Cd2MoO8W (P2), -2.4% uniaxial strain along [001] by PBEsol (remark: doubtful) → electron effective mass m* 1.92 m0
Ga2Al2NP3 (Pm) by PBEsol+D3 → electron effective mass m* 0.18 m0
CuAlI4, sheet by PBE+D3(BJ) → electron effective mass m* 0.61 m0
Li2Se4SnZn (I-4) by optB88-vdW → electron effective mass m* 0.25 m0
ZnSiO3 (R32), +2.4% uniaxial strain along [0001] by LDA → electron effective mass m* 0.33 m0
Pb2ScNbO6 (Amm2), +0.5% uniaxial strain along [100] by PBEsol (remark: doubtful) → electron effective mass m* 0.97 m0
chalcopyrite magnesium silicon nitride by PBEsol → electron effective mass m* 0.42 m0
MgCd2Se2Te (P3m1) by LDA → electron effective mass m* 0.06 m0